Simulation summary

Compound, Symmetry, System, Functional, Remark, Energy of substitution [eV]
Hf₂ZrSe₃Te₃, "P3m1, no. 156", "substitutional Ti impurity at the Hf site (site 2 of 2), 1 in 8", r²SCAN, doubtful: it includes the strain energy of another functional's geometry, 0.75